DFT results

| crystal | symmetry | system | theory | remark | ⁷³Ge A-tensor principal component with the smallest absolute value [MHz] | germanium-73 hyperfine tensor eigenvalue with the middle absolute value [MHz] | principal ⁷³Ge HFCC of greatest magnitude [MHz] |
|---|---|---|---|---|---|---|---|
| diamond-cubic germanium | Fd-3m, no. 227 | carbon interstitial, at the measured lattice, charge +1, spin 1/2, about C2v symmetry, nucleus: Ge with 4 Ge at 2.44 to 2.45 Å, 7.31 Å from the atom with the most spin, mean of 4 alike | HSE06 hybrid DFT | the isotropic part lacks core polarization | -1.06 | -1.11 | -1.77 |
| rutile GeO2 | P42/mnm | Hg on Ge's site, charge +1, spin 1/2, about D2h symmetry, nucleus: Ge with 6 O at 1.83 to 1.91 Å, 3.5 Å from the atom with the most spin, mean of 4 alike | HSE06 hybrid DFT | the isotropic part lacks core polarization | 4.06 | 5.05 | 5.17 |